(001) rock salt LiF surface, 10.0 Å thick
functional: PBE+D3(BJ)
E_vac − E_VBM: 7.62 eV
experiment: LiF (Fm-3m): ionisation energy 12 eV (photoemission threshold, Eg + Ea)

RuNiGe2 [Pmn2_1]
functional: PET-OMat-S (machine-learned potential)
atomic volume: 14.5 Å³ per atom

SnSi2Ge3C6 [Cm]
functional: r²SCAN
atomic volume: 12.0 Å³ per atom

WMo6 [C2/m], (001) surface, 15.7 Å film
functional: PBE
specific surface energy: 3.09 J m⁻²

CrMoN2 [P6_3/mmc]
functional: PBE
remark: doubtful; without LO-TO splitting
maximum zone-center phonon frequency (no LO-TO splitting): 628 1/cm

TiSi [Cmmm], (010) surface, 4.1 Å film
functional: PBEsol
E_vac − EF: 3.70 eV

GeSi7 [R3m], P substituting for Si (site 6 of 7), 1 in 28
functional: PBE
substitution energy E_sub: 0.27 eV

TiPI [P3m1]
functional: PBE+D3(BJ)
unit-cell parameter a: 3.642 angstrom
cell length c: 5.973 angstrom
theoretical density: 4.979 g/cm^3
average nearest-neighbor distance ⟨dNN⟩: 2.557 angstrom
average interlayer spacing: 5.973 angstrom

Cd4S2SeTe [Pm], neutral tellurium antisite on the cadmium site (Te_Cd) (next to 1 S, 1 Se and 2 Te), 32 atoms/cell
functional: LDA
computed occupied-unoccupied gap: 0.000 eV

PbF2 [Fm-3m], sulfur at the fluorine position (S_F), 1/16 substitution
functional: PBE
net spin magnetic moment per cell: 0.998 Bohr magnetons
maximum local spin moment: 0.286 Bohr magnetons

HfZrTi2O8 [P-1]
functional: SevenNet-l3i5+D3(BJ) (machine-learned potential)
atomic volume: 11.6 Å³ per atom

(110) B2 HfCo surface, 4.4 Å thick
functional: PBEsol
average nearest-neighbor distance ⟨dNN⟩: 2.469 angstrom
film thickness t from the outermost nuclear positions: 2.234 angstrom
minimum interatomic distance: 2.469 angstrom

(100) Ba5P4 surface [Pnma], 8.3 Å thick
functional: HSE06
computed E_gap: 0.99 eV

(11-20) ScAlN2 surface [R3m], 6.5 Å thick
functional: LDA
electron affinity (EA): 2.56 eV

ScInO3 [Pna2_1]
functional: PBEsol
me*: 0.37 mₑ

Sc2PCl3 [P4/mmm], hafnium at the scandium position (Hf_Sc), 1/8 substitution
functional: PBE
remark: doubtful: it includes the strain energy of another functional's geometry
substitution energy E_sub: 0.97 eV

(001) C54-TiSi2 surface, 6.4 Å thick
functional: SevenNet-l3i5 (machine-learned potential)
specific surface energy: 1.64 J m⁻²

Fe7Co [Im-3m]
functional: PBEsol
density of states N(E) averaged over approximately EF ± 0.4 eV: 0.759 states/eV per atom
spin polarization near the Fermi level: 9.76 %
maximum local spin moment: 2.461 Bohr magnetons

TiNbO4 [I-4m2], (100) surface, 7.9 Å film
functional: PBE
E_vac − EF: 3.80 eV

HfZr3C4 [Cmmm], titanium at the hafnium position (Ti_Hf), -2.4% biaxial strain in the (110) plane, 1/4 doping
functional: PET-OMat-S (machine-learned potential)
substitution energy E_sub: 0.47 eV

L12 AlNi3
functional: PBEsol
theoretical density: 7.745 g/cm^3
average nearest-neighbor distance ⟨dNN⟩: 2.488 angstrom
unit-cell parameter a: 3.518 angstrom
average distance between Al and its 12 nearest neighbours: 2.488 angstrom
average distance between Ni and its 12 nearest neighbours: 2.488 angstrom
experiment: density 7.5 g/cm³, a = 3.561 Å (L1_2)

Cd4MgHg3S4Se4 [P3m1]
functional: PBEsol
remark: doubtful: the gap is so narrow that the bands may be inverted
me*: 0.04 mₑ

TeSeO6 [C2], sheet, 2 layers
functional: LDA
E_vac − E_VBM: 9.25 eV

alpha-MgCl2 [R-3m], freestanding sheet, thickness of 4 layers
functional: HSE06@PBE
electron affinity (EA): 1.97 eV

WMoN2 [P3m1], manganese at the molybdenum position (Mn_Mo), 25% Mn substitution
functional: PBEsol
remark: doubtful
unit-cell parameter a: 3.031 angstrom
cell length c: 5.723 angstrom
mean dopant-site bond length (CN = 4): 1.806 angstrom
ΔV/V (per-atom volumes): -1.210 %

CuAl2-type Zr2Rh, gold at the rhodium position (Au_Rh), 1/8 substitution
functional: r²SCAN
density of states N(E) averaged over approximately EF ± 0.4 eV: 1.180 states/eV per atom

LuSc3Ga2Al2O12 [R3]
functional: SevenNet-0 (machine-learned potential)
formation energy from the elements: -2.99 eV per atom

(010) arsenopyrite FeAsS surface, 8.4 Å thick
functional: PBE
remark: doubtful
E_vac − EF: 4.72 eV

(100) TiW3 surface [C2/m], 4.5 Å thick
functional: r²SCAN
specific surface energy: 3.18 J m⁻²

Ga3AlP3Sb [Cm]
functional: AM05
atomic volume: 22.6 Å³ per atom

Hf2Te3S3 [Pm], freestanding sheet, thickness of 3 layers
functional: LDA
remark: doubtful
E_vac − EF: 4.84 eV

hexagonal Gd2O3 [P-3m1], (0001) surface, 17.5 Å film
functional: HSE06
maximum local spin moment: 6.847 Bohr magnetons